First-principles data

Task: estimate the LC-ωPBE result for Tl₂SBr₃Cl₃ [Fmm2, orthorhombic] (remark: doubtful: the cell and its end members may not have kept one structure).
Answer: mixing enthalpy with respect to Fm3̄m Tl₂SCl₆ and Fm3̄m Tl₂SBr₆ 2.887 meV per atom